| Formula | System | Theory | Remark | ΔG‡(80 °C, largest rise from reactants or any earlier minimum) [kJ mol⁻¹] | Base-10 logarithm of the per-bond Eyring rate in s⁻¹ at 80 °C and a pre-associated etchant concentration of 1 mol L⁻¹ |
|---|---|---|---|---|---|
| Zr–O bond cleavage in ZrF3-OZr(OH)3 (a cluster model of ZrO2) by HF together with H3O⁺ in aqueous solution | 3 additional explicit water molecules, 1 M preassociated etchant, incoming ligand binds to the metal first | ωB97M-V/SMD//B3LYP-D4 | this method missed its lab check; the change with temperature is unreliable; the metal has fewer neighbors than in many solids, so may react far more easily than its film; the metal may hold too few waters; ωB97M-V's barriers on metals are below measured ones; forms with a further bridge, which can be much lower, were left out | 60.1 | 4.0 |